Calculations on interstitial Al in α-Al2O3 [R-3c] (charge +3) with r2SCAN (remark: such values missed their lab check, which had only other elements) yield an initial-state Al 2p binding-energy shift from the perfect crystal (one atom 0.0 Å from the defect's centre) of 1.59 eV, an initial-state Al 2p binding-energy shift from the perfect crystal (mean over 2 atoms 2.3 Å from the defect's centre) of 1.35 eV and an initial-state Al 2p binding-energy shift from the perfect crystal (mean over 6 atoms 2.8 Å from the defect's centre) of 1.32 eV.
With r2SCAN, we obtain for the O(N)-V(Al) complex in wurtzite AlN [No. 186] (charge -2) (remark: such values missed their lab check, which had only other elements) an initial-state Al 2p binding-energy shift from the perfect crystal (mean over 3 atoms 2.3 Å from the defect's centre) of -0.41 eV, an initial-state Al 2p binding-energy shift from the perfect crystal (mean over 2 atoms 3.2 Å from the defect's centre) of -1.32 eV, an initial-state Al 2p binding-energy shift from the perfect crystal (mean over 2 atoms 3.3 Å from the defect's centre) of -1.37 eV, an initial-state Al 2p binding-energy shift from the perfect crystal (mean over 2 atoms 3.7 Å from the defect's centre) of -1.23 eV and an initial-state Al 2p binding-energy shift from the perfect crystal (mean over 2 atoms 4.0 Å from the defect's centre) of -1.37 eV.
Calculations on the V(La)-V(O) complex in rhombohedral LaAlO3 (charge -1) with r2SCAN (remark: such values missed their lab check, which had only other elements) yield an initial-state Al 2p binding-energy shift from the perfect crystal (mean over 2 atoms 2.5 Å from the defect's centre) of 0.02 eV, an initial-state La 3d binding-energy shift from the perfect crystal (mean over 2 atoms 3.1 Å from the defect's centre) of -0.16 eV, an initial-state La 3d binding-energy shift from the perfect crystal (one atom 4.2 Å from the defect's centre) of -0.33 eV, an initial-state Al 2p binding-energy shift from the perfect crystal (one atom 4.3 Å from the defect's centre) of -0.15 eV and an initial-state La 3d binding-energy shift from the perfect crystal (one atom 6.6 Å from the defect's centre) of -0.27 eV.
Calculations on C(As) in B3 AlAs (charge -1) with r2SCAN (remark: such values missed their lab check, which had only other elements) yield an initial-state Al 2p binding-energy shift from the perfect crystal (mean over 4 atoms 2.0 Å from the defect's centre) of -0.38 eV.